Computed values

We ran r2SCAN+U on BaCuCo2F8 (P-1) and found that its V$_{zz}$(Ba) is 14.1 ×10²¹ V/m², its quadrupole asymmetry parameter for barium is 0.73, its absolute value of the nuclear quadrupole coupling constant of barium is 80.5 MHz, its highest Ba NQR frequency is 43.7 MHz, its V$_{zz}$(Cu) is -22.0 ×10²¹ V/m² and its quadrupole asymmetry parameter for copper is 0.45.
When lawsonite (CaAl$_2$Si$_2$O$_7$(OH)$_2$·H$_2$O) (#62) is calculated with r2SCAN, the density-of-states mass of conduction electrons is 0.46 m0, the N$_c$ at 300 K is 7.9e+18 cm⁻³, the E$_{CB2}$ − E$_{CB1}$ is 0.80 eV, the m$_h$* is 2.9 m0, the hole DOS mass m$_{dh}$ is 3.8 m0 and the effective valence band density of states (300 K) is 1.8e+20 cm⁻³.
When CsHgNO$_3$Cl$_2$ (#194) is calculated with r2SCAN, the shortest N–O bond length is 1.26 Å, the shortest Hg–Cl bond length is 2.31 Å and the shortest Cs–Cl bond length is 3.47 Å.
We ran r2SCAN on rhodium tin boride (Rh$_3$SnB) (#127) (remark: metallic, and in good metals electrons carry most of the heat) and found that its B/G ratio is 2.95, its longitudinal sound velocity is 5.49 km s⁻¹, its shear-wave speed c$_s$ is 2.65 km s⁻¹, its average acoustic velocity is 2.98 km s⁻¹, its Debye temp. is 369 K and its κ$_{min}$ is 1.0 W/mK.